Computed values

La6ZnGe2S14 (P3, No. 143)
functional: DFT (r2SCAN)
E above hull: 0.0 meV atom⁻¹
atomization energy per atom: 5.10 eV atom⁻¹
ρ_calc: 4.55 g/cm3

NdOs4B4(100) slab (P4_2/n, No. 86), B-terminated, with B and Os beneath
functional: DFT (r2SCAN)
E_surf: 2.50 J/m^2

Ca4As3 (Pbam, No. 55), missing Ca atom (VCa), 8i, frac. coords. 0.09 0.74 0.27, growth conditions minimizing the defect's E_form
functional: r2SCAN+rVV10 with HSE06 band edges
remark: further charges may be stable
formation energy with the Fermi level at midgap: 1.63 eV

BeTe (F-43m, No. 216), Be_i migration, ion charge: 2, path: the easiest
functional: HSE06 on a learned potential's paths
migration barrier: 0.22 eV

Ba2Si3O8 (P2_1, No. 4), self-trapped hole (STH)
functional: DFT (r2SCAN)
E_trap: 1.18 eV
trap level above the valence band edge: 2.67 eV
structural distortion energy ΔE_dist: 1.49 eV

TaO(PO4) (Pnma, No. 62), missing O atom (VO), 4a position (0, 0, 0), optimal growth conditions for forming this defect
functional: r2SCAN with HSE06 band edges
remark: further charges may be stable; By its imaginary polar vibration the perfect crystal would distort at 0 K, and these numbers are for the undistorted form
formation energy with the Fermi level at midgap: 0.08 eV

Sc4Sb3Se(201) slab (Cmmm, No. 65), Sc4Sb3Se-terminated, with Sc4Sb3Se beneath
functional: DFT (r2SCAN)
workfunction: 3.83 eV

SrZn2Sb2 (P-3m1, No. 164), substitutional C on the Sb site (CSb), growth conditions giving the lowest defect formation energy
functional: r2SCAN+rVV10 with HSE06 band edges
defect formation energy of the 0 charge state for EF at the valence band edge: 3.01 eV
defect formation energy of the -1 charge state for EF at the valence band edge: 3.03 eV

Y5ScN6 (C2/m, No. 12), substitutional O on the N site (ON), crystallographic position 8j, x/a = 0.24, y/b = 0.34, z/c = 0.75
functional: r2SCAN with HSE06 band edges
remark: Its formation energy is below zero at every Fermi level, so either the crystal takes up this defect in bulk, or a competing phase that would limit it isn't listed
(0/+) charge transition level above the VBM: 1.07 eV
(0/+) charge transition level below the CBM: 0.00 eV

rhombohedral LaGaO3, O diffusion via vacancies, ion charge: -2, path: the easiest
functional: r2SCAN on a learned potential's paths
migration barrier: 0.37 eV

Nb5Pd4P4(001) slab (I4/m, No. 87), Nb5Pd4P4-terminated, with Nb5Pd4P4 beneath
functional: DFT (r2SCAN)
E_surf: 2.13 J/m^2

LiAsSe2 (Cc, No. 9), Se-on-As antisite defect (SeAs)
functional: hybrid DFT (HSE06)
remark: further charges may be stable
(-/+) charge transition level above the VBM: 0.65 eV
(-/+) charge transition level below the CBM: 0.64 eV

CuAl(101) slab (Pmma, No. 51), Al-terminated, with Cu beneath
functional: DFT (r2SCAN)
E_surf: 1.30 J/m^2

BaCaAg2Sb2(0001) slab (P-3m1, No. 164), terminated by a half-occupied layer of Ca, with Ag beneath
functional: r2SCAN+rVV10
E_surf: 0.90 J/m^2

NaLi3SiO4 (I4_1/a, No. 88), substitutional Tm on the Na site (TmNa)
functional: r2SCAN with HSE06 band edges
remark: further charges may be stable
emission FWHM at 300 K for hole capture in charge state +1: 0.74 eV

hexagonal La2O3 (P-3m1), Si on La's site next to interstitial O
functional: hybrid DFT (HSE06)
binding energy for EF = Ev + Eg/2 (energy released on pairing): 1.04 eV
binding energy for neutral pair from neutral constituents (energy released on pairing): 2.46 eV

CaZr(AsO4)2 (I-4m2), (112) surface, ending in 2 O over O, from the bulk band edges
functional: DFT (r2SCAN)
EA: 2.99 eV

ilmenite-type CdGeO3(10-11) slab, O-terminated, with Ge beneath, from the bulk band edges
functional: hybrid DFT (HSE06)
EA: 5.55 eV

NpOs2(100) slab (Fd-3m, No. 227), terminated by a half-occupied layer of Np, with 2 Os beneath
functional: DFT (r2SCAN)
mean of the two principal surface stresses (tension positive): 1.6 N/m

CaCu2O3(001) slab (Pmmn, No. 59), Ca-terminated, with O beneath
functional: DFT (r2SCAN)
remark: The ionisation energy lies outside the usual range, so it may be wrong
surface relaxation Δz of the outer Ca atoms (relative to the slab center, outward positive): -0.23 Å

AgAuO2 (P2_1/c, No. 14), missing O atom (VO)
functional: r2SCAN with HSE06 band edges
number of unpaired electrons (q = 0): 0.00
number of unpaired electrons (q = -1): 1
number of unpaired electrons (q = -2): 0.00

Sr5CaAl2O8F2 (Fmm2, No. 42), missing O atom (VO), crystallographic site 8c, frac. coords. [0, 0.15, 0.48]
functional: r2SCAN with HSE06 band edges
remark: further charges may be stable
number of unpaired electrons (q = +2): 0.00
number of unpaired electrons (q = +1): 1
number of unpaired electrons (q = 0): 0.00

Ca4Nb2O9 (P2_1/c, No. 14), Nb self-interstitial (Nb_i)
functional: r2SCAN with HSE06 band edges
remark: further charges may be stable
number of unpaired electrons (q = +5): 0.00
number of unpaired electrons (q = +4): 1
number of unpaired electrons (q = +3): 0.00
number of unpaired electrons (q = +1): 0.00

La3Au3Bi4(110) slab (I-43d, No. 220), terminated by a half-occupied layer of Bi, with LaAu beneath, from the bulk band edges
functional: hybrid DFT (HSE06)
ionization energy: 4.56 eV